Within LDA, Ni substituting for Au (next to 12 Au) in CuAu7 in Fm-3m (14.3% Ni) is found to have a DOS within ~0.4 eV of EF of 0.446 states/eV per atom.